First-principles data

AgNi(SO4)2 (C2/m) by HSE → max abs(m) in Ni atomic spheres 1.75 Bohr magnetons, max abs(m) in Ag atomic spheres 0.54 Bohr magnetons
Tl<sub>3</sub>Mg<sub>2</sub>VF<sub>9</sub> (P-3m1) by r2SCAN+U → ΔE<sub>f</sub> -2.93 eV/atom
CsErNb6Br18 (P-31c) by r2SCAN+rVV10 → electric field gradient V<sub>zz</sub> at Cs 3.16 ×10²¹ V/m², asymmetry parameter η of the Cs EFG tensor 0.00, size of the Cs NMR quadrupolar coupling C<sub>Q</sub> 0.262 MHz, Cs NQR frequency ν<sub>NQR</sub> (highest line) 0.056 MHz, electric field gradient V<sub>zz</sub> at Nb -2.69 ×10²¹ V/m², asymmetry parameter η of the Nb EFG tensor 0.11
Zn<sub>8</sub>Ga<sub>6</sub>Al (R-3) by r²SCAN → intensity reflection coefficient at 450 nm 86 %, intensity reflection coefficient at 550 nm 86 %, intensity reflection coefficient at 633 nm 85 %, intensity reflection coefficient at 650 nm 84 %
CsHoCoSe<sub>3</sub> (Cmcm) by r2SCAN+rVV10 → effective mass of electrons 2.80 m_0
Sc4NiRh2Au (R-3m) by r²SCAN → imaginary part of the interband dielectric function at 0.5 eV 45, imaginary part of the interband dielectric function at 0.75 eV 21, imaginary part of the interband dielectric function at 1 eV 9.1, imaginary part of the interband dielectric function at 1.25 eV 6.6, imaginary part of the interband dielectric function at 1.5 eV 7.5, imaginary part of the interband dielectric function at 2 eV 7.3
ScZrIrZn (F-43m) by r²SCAN → real permittivity ε′ at 633 nm -1.3, dielectric loss factor ε″ at 633 nm wavelength 12
Fe<sub>3</sub>Ni<sub>4</sub>Al (I4/mmm) by r²SCAN → ⟨q<sub>Bader</sub>⟩(Fe) 0.24 e, ⟨q<sub>Bader</sub>⟩(Ni) -0.66 e, ⟨q<sub>Bader</sub>⟩(Al) 1.91 e
Pb2UO2(TeO3)3 (P21/c) by r²SCAN → density of states effective mass for electrons 35 m_0, electron effective density of states (Nc) at 300 K 5.2e+21 cm^-3, energy separation between the two lowest conduction bands 0.00 eV, valence-band hole effective mass 8.1 m_0, m*<sub>DOS</sub>,h 9.5 m_0, VB effective density of states at 300 K 7.4e+20 cm^-3
Au<sub>7</sub>Zn<sub>2</sub>Ga<sub>2</sub> (Imm2) by r²SCAN → real permittivity ε′ at 633 nm -17, dielectric loss factor ε″ at 633 nm wavelength 15
Cs<sub>5</sub>NbO<sub>4</sub>F<sub>2</sub> (Amm2) by r2SCAN+rVV10 → effective electron mass in the b direction 0.53 m_0, m<sub>e</sub>* along c 0.61 m_0, a-axis electron effective mass 0.65 m_0
C<sub>17</sub>H<sub>13</sub>F<sub>4</sub>NOS (P-1) by r2SCAN+rVV10 → minimum carbon–hydrogen bond distance d<sub>min</sub> 1.08 angstrom, minimum carbon–oxygen bond distance d<sub>min</sub> 1.23 angstrom, minimum carbon–fluorine bond distance d<sub>min</sub> 1.34 angstrom, minimum carbon–nitrogen bond distance d<sub>min</sub> 1.37 angstrom, d<sub>NN</sub>(C–C) 1.38 angstrom, minimum carbon–sulfur bond distance d<sub>min</sub> 1.77 angstrom
La<sub>2</sub>RhGe (P2<sub>1</sub>/m) by r²SCAN → imaginary part of the interband dielectric function at 0.5 eV 23, imaginary part of the interband dielectric function at 0.75 eV 27, imaginary part of the interband dielectric function at 1 eV 27, imaginary part of the interband dielectric function at 1.25 eV 26, imaginary part of the interband dielectric function at 1.5 eV 21, imaginary part of the interband dielectric function at 2 eV 17
PtCu<sub>2</sub>Au (Fm-3m) by r²SCAN → free-carrier plasma energy without interband screening 6.57 eV, −ε<sub>1</sub>/ε<sub>2</sub> at 633 nm 0.65, solar absorptivity of the opaque material 31 %, VLT (10 nm film) 31 %, ⟨ε<sub>2</sub>^inter⟩ (800–2500 nm) 28
Tl<sub>3</sub>Y<sub>3</sub>TiS<sub>8</sub> (R-3m) by r2SCAN+rVV10 → number of electrons in occupied 6s states per Tl atom 1.9, occupied Tl 6s band center relative to the valence band maximum -4.55 eV, number of electrons in occupied 6p states per Tl atom 0.9, number of electrons in occupied 4d states per Y atom 1.8, number of electrons in occupied 3d states per Ti atom 2.5, occupied Ti 3d band center relative to the valence band maximum -3.11 eV
BaSrSb<sub>4</sub> (Pm) by r2SCAN+rVV10 → size of the Sr NMR quadrupolar coupling C<sub>Q</sub> 13.5 MHz, Sr NQR frequency ν<sub>NQR</sub> (highest line) 2.25 MHz